Simulation summary

Task: estimate the DFT-r2SCAN result for a neutral Co vacancy (site 3 of 5) in FeCo14Ge (P4/mmm) (32-atom cell, from the pure elements).
Answer: ΔEf 1.8 eV

Q: What does r2SCAN+D3(BJ) give for the point defect Va_N× (site 3 of 3) in C₂N₃Nb₄V (P3m1) (pure-element reservoirs, 40-atom supercell)?
A: The ΔEf is 3.8 eV.

Q: What does DFT-r2SCAN give for the point defect Ag_Pd× in Ag₃Pd₄Te (I4/mmm) (pure-element reservoirs, 32-atom supercell)?
A: The ΔEf is 0.4 eV.

Q: What does DFT-PBEsol give for the point defect Ta_Mo× in CrMoTa₄ (P4/mmm) (pure-element reservoirs, 24-atom supercell)?
A: The ΔEf is 0.7 eV.

Task: estimate the DFT-HSE06 result for the point defect Se_Sb× (site 2 of 2) in Ge₃Sb₂Se₂Te₄ (Cm) (pure-element reservoirs, 33-atom supercell) (remark: doubtful: it includes the strain energy of another functional's geometry).
Answer: ΔEf 1.0 eV

Q: What does DFT-r2SCAN give for the point defect Sc_Mg× in Mg₃OSc₆ (R3̄m) (pure-element reservoirs, 40-atom supercell)?
A: The ΔEf is -0.1 eV.

Q: What does DFT-r2SCAN give for the point defect Vac_Ge× (site 1 of 2) in Ge₄Ir₄LaSr (P4/mmm) (pure-element reservoirs, 30-atom supercell)?
A: The ΔEf is 2.6 eV.

Task: estimate the PET-MAD-S 1.6 (machine-learned potential) result for the point defect Vac_Bi× in BiPdTi₆ (Pm3̄) (pure-element reservoirs, 32-atom supercell).
Answer: ΔEf 3.5 eV